We ran r²SCAN on α-Zr$_{2}$O(PO$_{4}$)$_{2}$ in C2/m and found that its O rms displacement from equilibrium along a, ⟨u_a²⟩^(1/2), at 298 K is 0.096 Å, its rms displacement of O along the b axis at 298 K is 0.098 Å and its r.m.s. amplitude of thermal vibration of O along the c-axis at T = 298 K is 0.091 Å.
When Sn$_{2}$TeS$_{6}$ in P$\bar{3}$1m is calculated with r2SCAN and r2SCAN+rVV10, the static dielectric constant ε$_{0}$ is 32.6.
We ran r²SCAN on Mg$_{7}$Si$_{8}$O$_{22}$(O$_{2}$) in C2/m and found that its optical dielectric constant is 2.52, its ionic dielectric constant ε$_{ion}$ is 3.50, its index of refraction is 1.59, its Δn is 0.022, its reflectance R (hν < E$_{g}$) is 0.052 and its electronic dipole polarizability is 36.3 Å³ per formula unit.
We ran r2SCAN+U on Cr$_{3}$BO$_{6}$ in Pnma (at 300 K) and found that its phonon frequency below which 50% of the heat is carried for a grain size of 100 nm is 136 cm⁻¹ and its phonon frequency below which 90% of the heat is carried for a grain size of 100 nm is 255 cm⁻¹.
When CaMgSn in P$\bar{6}$2m (at 600 K) is calculated with r²SCAN, the phonon thermal conductivity is 1.7 W m⁻¹ K⁻¹, the lattice thermal conductivity without isotope scattering is 1.7 W m⁻¹ K⁻¹, the lattice thermal conductivity of a polycrystal with 100 nm grains is 1.3 W m⁻¹ K⁻¹, the thermal diffusivity of the lattice is 1.1 mm²/s, the constant-volume volumetric heat capacity ρc_v is 1.53 MJ/(m³ K) and the specific-heat-weighted anharmonic phonon linewidth in percent of frequency is 2.7.
When holes in RhPSe in P2$_{1}$3 is calculated with HSE06+SOC, the Seebeck coefficient α for a doping density of 1e+18/cm³ at 600 K is 658 μV K⁻¹, the Seebeck coefficient α for a doping density of 1e+19/cm³ at 600 K is 460 μV K⁻¹, the Seebeck coefficient α for a doping density of 1e+20/cm³ at 600 K is 267 μV K⁻¹ and the Seebeck coefficient α for a doping density of 1e+21/cm³ at 600 K is 102 μV K⁻¹.
We ran HSE06+SOC on holes in Zn$_{3}$WN$_{4}$ in Pmn2$_{1}$ and found that its peak thermoelectric power factor per relaxation time at room temperature is 7.8 ×10¹⁰ W/(m K² s), its peak thermoelectric power factor per relaxation time at 600 K is 18 ×10¹⁰ W/(m K² s) and its peak thermoelectric power factor per relaxation time at 900 K is 27 ×10¹⁰ W/(m K² s).
When Ca$_{4}$BiPO in I4mm is calculated with r²SCAN (remark: signs depend on the cell's orientation), the r13 Pockels coefficient is 1.64 pm/V, the r33 Pockels coefficient is -0.53 pm/V and the r51 Pockels coefficient is 0.18 pm/V.